First-principles data

## silicon-III, substitutional Na (Na_Si), 1-in-64 replacement
PBEsol results
remark: doubtful
substitution energy: 1.82 eV

## ScFeSi in #129, Cu replacing Fe (Cu_Fe), 1-in-8 replacement
optPBE-vdW results
remark: doubtful: it includes the strain energy of another functional's geometry
substitution energy: 0.51 eV

## ordered Mg₀.₅Zn₀.₅S₀.₂₅Te₀.₇₅ in #6, P replacing S (P_S), 1-in-4 replacement
r2SCAN results
substitution energy: 2.55 eV

## Ir2Si in Pnma, Co substituting for Ir (site 1 of 2), 1 in 16
HSE06 results
remark: doubtful: it includes the strain energy of another functional's geometry
substitution energy: 0.87 eV

## Au₃Sn₂Sb₂ in #12, Ag replacing Au (Ag_Au) (7-fold site), 1-in-12 replacement
PET-OMAD-S (machine-learned potential) results
substitution energy: 0.43 eV

## metacinnabar (mercury sulfide), N replacing S (N_S), 1-in-16 replacement
SevenNet-0 (machine-learned potential) results
substitution energy: 3.24 eV

## Cu2HgSnS2Te2 in C2, Mg substituting for Cu, 1 in 8
PBEsol results
substitution energy: -1.22 eV

## Sc₃CoIn in #194, Rh replacing Co (Rh_Co), 1-in-6 replacement
r²SCAN+rVV10 results
substitution energy: -1.11 eV